| crystal | case | functional | remark | electronic reaction energy [eV] | reaction free energy with each gas at 1 bar (200 °C) [eV] | reaction free energy with each gas at 1 bar (300 °C) [eV] | reaction free energy with each gas at 1 bar (400 °C) [eV] |
|---|---|---|---|---|---|---|---|
| formation of Mo₅Si₃(s) + 10 C₆H₆(g) + 3 CH₃NCH₂(g) + 6 H₂(g) from 5 Mo(C₆H₆)₂(g) + 3 SiH₃N(CH₃)₂(g) | - | rev-vdW-DF2 | this method missed its lab check, putting depositions too far uphill | -6.56 | -14.48 | -15.99 | -17.50 |
| balanced reaction PtF₆(g) + 3 HCHO(g) ⟶ Pt(s) + 6 HF(g) + 3 CO(g) | - | rev-vdW-DF2 | this method missed its lab check, putting depositions too far uphill | -7.33 | -10.76 | -11.45 | -12.13 |
| reaction Ti(C6H6)2(g) + 2 SiHCl3(g) + 4 H2(g) → TiSi2(s) + 4/3 C6H6(g) + 2 C2H4(g) + 6 HCl(g) | - | rev-vdW-DF2 | this method missed its lab check, putting depositions too far uphill | 3.34 | 1.72 | 1.33 | 0.95 |
| reaction Ni(tmeda)Cl2(g) + 1/3 (CH3)2NNH2(g) → Ni(s) + tmeda(g) + 2/3 HCN(g) + 2 HCl(g) | tmeda: tetramethylethylenediamine | optB88-vdW//rev-vdW-DF2 | this method missed its lab check, putting depositions too far uphill | 1.77 | -0.35 | -0.72 | -1.09 |
| the reaction Cu(hfac)(cod)(g) + 18/5 H2O(g) → Cu(s) + cod(g) + 14/5 CO2(g) + 11/10 C2H2(g) + 6 HF(g) | cod: 1,5-cyclooctadiene, hfac: hexafluoroacetylacetonate | RPBE//rev-vdW-DF2 | this method missed its lab check, putting depositions too far uphill | -0.95 | -5.86 | -6.79 | -7.73 |
| the reaction Co(tmeda)Cl2(g) + 4/21 O3(g) → Co(s) + 6/7 tmeda(g) + 2/7 HCN(g) + 4/7 CO(g) + 2 HCl(g) | tmeda: tetramethylethylenediamine | optB88-vdW//rev-vdW-DF2 | this method missed its lab check, putting depositions too far uphill | 0.84 | -1.23 | -1.59 | -1.95 |
| reaction Ru(CH3)Cp(CO)2(g) + 2 HCHO(g) → Ru(s) + 3 C2H2(g) + 4 CO(g) + 3 H2(g) | - | RPBE//rev-vdW-DF2 | this method missed its lab check, putting depositions too far uphill | 8.51 | 2.83 | 1.83 | 0.83 |
| reaction Sc(Me-amd)Cp2(g) + 2 SiHCl3(g) → ScSi(s) + SiCl4(g) + 5/2 CpH(g) + 1/4 C2H2(g) + HCN(g) + 5/4 H2(g) + 1/2 N2(g) + 2 HCl(g) | Me-amd: N,N'-dimethylacetamidinate | rev-vdW-DF2 | this method missed its lab check, putting depositions too far uphill | 7.48 | 3.31 | 2.57 | 1.83 |
| reaction 3 HfF4(g) + 4 NH3(g) → Hf3N4(s) + 12 HF(g) | - | RPBE//rev-vdW-DF2 | this method missed its lab check, putting depositions too far uphill | 13.44 | 10.55 | 10.03 | 9.50 |
| reaction MoCp2Cl2(g) + 2 AlH3(N(CH3)3)(g) → Mo(s) + 2 AlCl(g) + 2 N(CH3)3(g) + 5/2 CH2CHCCH(g) + 3 H2(g) | - | optB88-vdW//rev-vdW-DF2 | this method missed its lab check, putting depositions too far uphill | 7.23 | 1.76 | 0.72 | -0.32 |
| reaction Rh(Me-amd)(CO)2(g) + AlH3(N(CH3)3)(g) → Rh(s) + AlH2(Me-amd)(g) + N(CH3)3(g) + 2 CO(g) + 1/2 H2(g) | Me-amd: N,N'-dimethylacetamidinate | RPBE//rev-vdW-DF2 | this method missed its lab check, putting depositions too far uphill | 0.40 | -1.41 | -1.75 | -2.09 |
| reaction Co(EtCp)2(g) + Si2Cl6(g) + 8 H2(g) → CoSi2(s) + 7 C2H4(g) + 6 HCl(g) | - | rev-vdW-DF2 | this method missed its lab check, putting depositions too far uphill | 4.90 | 2.32 | 1.68 | 1.07 |
| reaction Al(CH3CH(CH2)CH3)3(g) + Ru(dmbd)(CO)3(g) → RuAl(s) + dmbd(g) + 3 CH3C(CH2)CH3(g) + 3 CO(g) + 3/2 H2(g) | dmbd: 2,3-dimethylbutadiene | rev-vdW-DF2 | this method missed its lab check, putting depositions too far uphill | 3.68 | -1.50 | -2.44 | -3.38 |
| the reaction 13/3 Al(CH3)3(g) + ZrF4(g) → ZrAl3(s) + 4/3 AlF3(g) + 13/2 C2H6(g) | - | optB88-vdW//rev-vdW-DF2 | this method missed its lab check, putting depositions too far uphill | -3.96 | -3.38 | -3.37 | -3.33 |
| reaction 2 Ni(iPr-amd)2(g) + 7 Al(CH3)3(g) → Ni2Al3(s) + 4 Al(iPr-amd)(CH3)2(g) + 13 CH3(g) | iPr-amd: N,N'-diisopropylacetamidinate | optB88-vdW//rev-vdW-DF2 | this method missed its lab check, putting depositions too far uphill | 11.43 | 5.58 | 4.58 | 3.58 |
| W deposition via WCl₅(g) + 5/4 Si₂H₆(g) → W(s) + 5/2 SiCl₂(g) + 15/4 H₂(g) | - | rev-vdW-DF2 | this method missed its lab check, putting depositions too far uphill | 0.07 | -2.58 | -3.07 | -3.57 |
| reaction 6 Al(C2H5)3(g) + 1/2 [ScI3]2(g) → Al3Sc(s) + 3 Al(C2H5)2I(g) + 6 C2H4(g) + 6 C2H6(g) | - | RPBE//rev-vdW-DF2 | this method missed its lab check, putting depositions too far uphill | -0.51 | -5.69 | -6.71 | -7.69 |
| reaction Ir(C2H4)2(acac)(g) + 7 H2O(g) → Ir(s) + 9 CO(g) + 29/2 H2(g) | acac: acetylacetonate | r2SCAN+rVV10//rev-vdW-DF2 | this method missed its lab check, putting depositions too far uphill | 16.01 | 3.05 | 1.01 | -1.05 |
| deposition of MoSi₂(s) from MoF₆(g) and 4 SiH₃N(CH₃)₂(g), releasing 2 SiHF₃(g), 4 HN(CH₃)₂(g) and 3 H₂(g) | - | RPBE//rev-vdW-DF2 | this method missed its lab check, putting depositions too far uphill | -7.06 | -9.05 | -9.50 | -9.95 |
| formation of Ti₅Si₃(s) + 10 C₆H₆(g) + 3 CH₃NCH₂(g) + 6 H₂(g) from 5 Ti(C₆H₆)₂(g) + 3 SiH₃N(CH₃)₂(g) | - | r2SCAN+rVV10//rev-vdW-DF2 | this method missed its lab check, putting depositions too far uphill | -1.16 | -8.47 | -9.86 | -11.26 |
| reaction 9 Cu(P(CH3)3)Cp(g) + 15/2 [AlH(CH3)2]2(g) → Cu9Al4(s) + 3 Al(CH3)2Cp(g) + 8 Al(CH3)3(g) + 6 CpH(g) + 9 P(CH3)3(g) + 9/2 H2(g) | - | optB88-vdW//rev-vdW-DF2 | this method missed its lab check, putting depositions too far uphill | -1.29 | -11.01 | -12.90 | -14.76 |
| reaction Cu(P(CH3)3)Cp(g) + 2 [AlH(CH3)2]2(g) → CuAl(s) + Al(CH3)2Cp(g) + 2 Al(CH3)3(g) + P(CH3)3(g) + 2 H2(g) | - | r2SCAN+rVV10//rev-vdW-DF2 | this method missed its lab check, putting depositions too far uphill | 0.35 | -1.77 | -2.17 | -2.58 |
| reaction TiI4(g) + 1/2 H2(g) + NH3(g) → TiN(s) + 4 HI(g) | - | RPBE//rev-vdW-DF2 | this method missed its lab check, putting depositions too far uphill | 2.14 | 0.91 | 0.74 | 0.56 |
| reaction Mo2N(s) + MoO2Br2(g) → MoBr2(s) + MoO2(s) + MoN(s) | - | r2SCAN+rVV10//rev-vdW-DF2 | this method missed its lab check, putting depositions too far uphill | -3.03 | -1.77 | -1.52 | -1.27 |
| reaction 0.6071 Mo5Si3(s) + SiH3N(CH3)2(g) → 1.036 MoSi2(s) + 1/4 Si3N4(s) + 2 MoC(s) + 9/2 H2(g) | - | rev-vdW-DF2 | not checked against measurements | -1.51 | -3.78 | -4.09 | -4.43 |